First-principles data

NbRhCu in #107 by PET-OMat-S (machine-learned potential) → lowest q = 0 optical phonon frequency ν_opt (minus sign if imaginary) 154.2 cm⁻¹
YRu2P2 in #139, strained +2.25% in shear between [100] and [001] by PET-OMat-S (machine-learned potential) → lowest q = 0 optical phonon frequency ν_opt (minus sign if imaginary) 114.9 cm⁻¹
V2GaC in #160 by GGA-PBEsol → lowest q = 0 optical phonon frequency ν_opt (minus sign if imaginary) 124.7 cm⁻¹, phonon-induced electrical resistivity parallel to the basal plane at 300 K 11.36 uOhm cm, phonon-limited resistivity along the c axis at 300 K 53.39 uOhm cm, total EPC strength λ 0.224, electron mean free path (EMFP) at 300 K 8.546 nm
α-VIr in Cmmm, -1.2% uniaxial strain along [010] by GGA-PBEsol → lowest q = 0 optical phonon frequency ν_opt (minus sign if imaginary) 122.9 cm⁻¹
Ag3Al5 in Amm2 by MACE-MPA-0 (machine-learned potential) → lowest q = 0 optical phonon frequency ν_opt (minus sign if imaginary) 61.14 cm⁻¹
In2GaAlP4 in #6, uniaxial strain ε = -3% along [010] by HSE → lowest q = 0 optical phonon frequency ν_opt (minus sign if imaginary) 56.13 cm⁻¹
B6N2P2SbAs in #1 by r²SCAN → lowest q = 0 optical phonon frequency ν_opt (minus sign if imaginary) 162.6 cm⁻¹
ScN in #187 by GGA-PBEsol → lowest q = 0 optical phonon frequency ν_opt (minus sign if imaginary) -224.8 cm⁻¹
SbB3As4 in #115 by HSE → lowest q = 0 optical phonon frequency ν_opt (minus sign if imaginary) -61.78 cm⁻¹
Sr2CP2ClBr in #8 by GGA-PBEsol → lowest q = 0 optical phonon frequency ν_opt (minus sign if imaginary) 40.80 cm⁻¹, ⟨ε_∞⟩ 5.213, polarization-averaged long-wavelength refractive index 2.283
Mg3GaN3 in #123 by SevenNet-0 (machine-learned potential) → lowest q = 0 optical phonon frequency ν_opt (minus sign if imaginary) 98.72 cm⁻¹
Pb3Sn3S4Se2 in #156, +2% [0001] uniaxial strain, lateral dimensions fixed by GGA-PBEsol → lowest q = 0 optical phonon frequency ν_opt (minus sign if imaginary) 26.85 cm⁻¹
LuScCu2O2Te2 in #99 by r²SCAN → lowest q = 0 optical phonon frequency ν_opt (minus sign if imaginary) 44.02 cm⁻¹
MgB2SeS3 in Cm, +0.75% biaxial strain in the (100) plane by r²SCAN → lowest q = 0 optical phonon frequency ν_opt (minus sign if imaginary) 86.84 cm⁻¹
Hf2GaC in #166, uniaxial strain ε = +1.5% along [11-20] by GGA-PBEsol → lowest q = 0 optical phonon frequency ν_opt (minus sign if imaginary) 116.5 cm⁻¹
L12 PtNi3 in Pm-3m, -2% biaxial strain in the (110) plane by r²SCAN → lowest q = 0 optical phonon frequency ν_opt (minus sign if imaginary) 152.7 cm⁻¹